First-principles data

PW6B95-D3(BJ)//ωB97X-D3(BJ) run on vapor-phase ligand metathesis of MoBr4 with SiH2Cl2 giving MoHBr3 and SiHBrCl2 (remark: not checked against measurements; part of the path wasn't followed, so the barrier may be higher) finished: transition-state enthalpy at 298 K (relative to the separated reactants, triplet path) = 82.6 kJ/mol
ωB97M-V//ωB97X-D3(BJ) run on the gas-phase protolysis Ru(C2H5)Cp(CO)2 + CH3OH → Ru(CH3O)Cp(CO)2 + C2H6 (remark: this method missed its lab check on activation energies; part of the path wasn't followed, so the barrier may be higher) finished: transition-state enthalpy at 298 K (relative to the separated reactants, singlet path, step 1 of 2) = 151.3 kJ/mol
PBE0-D3(BJ)//ωB97X-D3(BJ) run on gas-phase formation of Mo(CH2CHCH2)3I and CH3CHCH2 from Mo(CH2CHCH2)4 and HI by protonolysis (remark: the same calculation in ωB97M-V missed its lab check on activation energies) finished: transition-state enthalpy at 298 K (relative to the separated reactants, singlet path, step 1 of 2) = 34.0 kJ/mol
r2SCAN-D4//ωB97X-D3(BJ) run on the gas-phase ligand exchange RhH(CO)4 + SiH3N(CH3)2 → Rh(N(CH3)2)(CO)4 + SiH4 (remark: not checked against measurements; DFT didn't confirm the whole path; part of the path wasn't followed, so the barrier may be higher) finished: transition-state enthalpy at 298 K (relative to the separated reactants, singlet path) = 162.5 kJ/mol
r2SCAN-D4//ωB97X-D3(BJ) run on gas-phase oxidative addition RhCp + H2S → RhHCp(SH) (remark: the same calculation in ωB97M-V missed its lab check on activation energies; part of the path wasn't followed, so the barrier may be higher) finished: transition-state enthalpy at 298 K (relative to the separated reactants, triplet path) = -140.1 kJ/mol
r2SCAN-D4//ωB97X-D3(BJ) (ωB97X-V for some structures) run on the gas-phase ligand exchange RuHF4 + BH3 → RuH2F3 + BH2F (remark: not checked against measurements; a lower saddle may exist) finished: transition-state enthalpy at 298 K (relative to the separated reactants, quartet path, step 2 of 2) = -29.3 kJ/mol
r2SCAN-D4//ωB97X-D3(BJ) run on the gas-phase protolysis Pt(CH3O)F5 + CH3OH → Pt(CH3O)2F4 + HF (remark: the same calculation in ωB97M-V missed its lab check on activation energies; a species has a lower, rearranged form; one step's saddle wasn't found in DFT; strong spin-orbit coupling is left out) finished: transition-state enthalpy at 298 K (relative to the separated reactants, triplet path, step 2 of 2) = 31.2 kJ/mol
ωB97M-V//ωB97X-D3(BJ) run on gas-phase ligand exchange PtH2(MeCp)(CH3) + AlH3 → PtH3(MeCp) + AlH2(CH3) (remark: not checked against measurements; part of the path wasn't followed, so the barrier may be higher) finished: transition-state enthalpy at 298 K (relative to the separated reactants, singlet path, step 1 of 2) = 25.8 kJ/mol
CCSD(T)//ωB97X-D3(BJ) run on formation of MoHBr(CO)5 from Mo(CO)5 and HBr by gas-phase oxidative addition (remark: the same calculation in ωB97M-V missed its lab check on activation energies; part of the path wasn't followed, so the barrier may be higher; its basis overbinds saddles with such heavy atoms, so the barrier is probably too low) finished: transition-state enthalpy at 298 K (relative to the separated reactants, singlet path, step 2 of 2) = -48.0 kJ/mol
PW6B95-D3(BJ)//ωB97X-D3(BJ) run on the gas-phase protolysis PtF6 + CH3OH → Pt(CH3O)F5 + HF (remark: the same calculation in ωB97M-V missed its lab check on activation energies; strong spin-orbit coupling is left out) finished: transition-state enthalpy at 298 K (relative to the separated reactants, triplet path, step 1 of 2) = -53.2 kJ/mol
PW6B95-D3(BJ)//ωB97X-D3(BJ) run on formation of Mo(NH2)2I4 from MoI4 and N2H4 by gas-phase oxidative addition (remark: the same calculation in ωB97M-V missed its lab check on activation energies; DFT didn't confirm the whole path; spin-contaminated) finished: transition-state enthalpy at 298 K (relative to the separated reactants, singlet path, step 1 of 2) = -9.5 kJ/mol
PW6B95-D3(BJ)//ωB97X-D3(BJ) run on gas-phase oxidative addition NbCp(CO)3 + SiH2Cl2 → NbH(SiHCl2)Cp(CO)3 (remark: the same calculation in ωB97M-V missed its lab check on activation energies) finished: transition-state enthalpy at 298 K (relative to the separated reactants, singlet path, step 2 of 2) = -103.6 kJ/mol